## MoAg in Pmma
mBEEF results
V/N: 16 Å^3/atom

## RuFe₂ZnC in P4/mmm, at 5 GPa
MACE-MPA-0 (machine-learned potential) results
V/N: 11 Å^3/atom

## NbPtPb in P6̄2m
r²SCAN results
V/N: 19 Å^3/atom

## Hf5Cr2N3 in R-3m
GGA-PBEsol results
V/N: 14 Å^3/atom